DFT results

Q: What does r2SCAN+SOC give for the (11-20) surface of barium disilicide (P6/mmm) (12.3 Å slab) (remark: doubtful: it includes the strain energy of another functional's geometry)?
A: The surface energy per unit area is 0.31 J m⁻².

Task: estimate the DFT (PBEsol) result for the (010) surface of Hf1 Si4 Ti1 (Amm2) (7.2 Å slab).
Answer: mean nearest-neighbour distance 2.487 Å, z_max − z_min of the slab's atomic positions 5.947 Å and shortest interatomic distance 2.376 Å

Task: estimate the PBE+D3(BJ) result for a 2D slab of I1 In2 Sb1 (P6_3mc) (number of layers: 1).
Answer: formation energy from the elements -0.06 eV per atom

Q: What does DFT (r2SCAN) give for the (110) surface of NaNO2 (Imm2) (14.8 Å film)?
A: The surface energy per unit area is 0.17 J m⁻².